r²SCAN+rVV10 run on bare α-Al2O3(0001), Cl atom (bonded to Al of the surface) of intact adsorbed SnCl4, coverage 0.73 per nm² (remark: partly dissociated, with a bond stretched by over 18%; at best metastable, as a reacted form is lower) finished: Cl–Al(surf) bond length = 2.20 Å, height relative to the topmost heavy atom of the surface before adsorption = 2.5 Å
r²SCAN+rVV10 run on silicon-rich amorphous SiN:H network in which H makes up 13% of the atoms (Si52N56H16 cell), reaction Si-Si + H2 → Si-H + H-Si of one molecule with one Si-Si bond, at one 2.37 Å bond picked as typical, with the attacked Si bonded to 2 N and 2 Si, and the leaving Si to 1 H, 2 N and 1 Si at angles of 100°, 114° and 119° to the bond, in the product (remark: the glass is a bond-switching model) finished: distance d between the Si at the site of attack and the leaving Si = 3.00 Å, distance of the molecule's attacking hydrogen atom from the attacked silicon atom = 1.55 Å, r(attacking H···transferred H) = 2.13 Å, interatomic distance between the departing Si and the migrating H = 1.50 Å
r²SCAN+rVV10 run on α-cristobalite SiO2(101) with 4.9 single silanols per nm², band of the bend of CH bonded to two C and Hf (mixed with the bend of OH bonded to Si; skeletal bend at CH bonded to two C and Hf; the 5th highest in wavenumber of 5 such; 9 modes per cell) at the reacting site after the step O-Hf(C5H5)2Cl* + H2O → O-Hf(C5H5)2(OH)* + HCl (earlier: HfCp2Cl2 binds at O-H and loses Cl as HCl), 1.6 nm² cell (remark: the product may have lower forms) finished: band composition (share of the assigned motion) = 68 %
PBEsol on HSE06 geometries run on zincblende silicon carbide, nickel substituting for silicon (Ni_{Si}), 3C polytype, charge +1, spin 1/2, about C3v symmetry, nucleus: Si with 4 C at 1.87 to 1.91 Å, 3.08 Å from the atom with the most spin, mean of 6 alike (remark: the isotropic part lacks core polarization) finished: isotropic ²⁹Si hyperfine parameter A_iso = -1.00 MHz, A_dip(²⁹Si) (A∥ = A_iso + 2A_dip) = 0.07 MHz